Simulation summary

[r2SCAN+D3(BJ)] barium diphosphate (Ba2P2O7) in C2/m, lattice fixed to that of Sr2P2O7 (remark: without LO-TO splitting): maximum zone-center phonon frequency (no LO-TO splitting) = 1144 cm⁻¹
[vdW-DF2] antimony sulfobromide (SbSBr) in C2/m, at 2 gigapascals (remark: without LO-TO splitting): maximum zone-center phonon frequency (no LO-TO splitting) = 287 cm⁻¹
[HSE06] Sr4Sc4In3Ga in I4mm (remark: without LO-TO splitting): maximum zone-center phonon frequency (no LO-TO splitting) = 234 cm⁻¹
[PET-OMAD-S (machine-learned potential)] Cd3Mg2S2Se3 in R3m (remark: without LO-TO splitting): maximum zone-center phonon frequency (no LO-TO splitting) = 353 cm⁻¹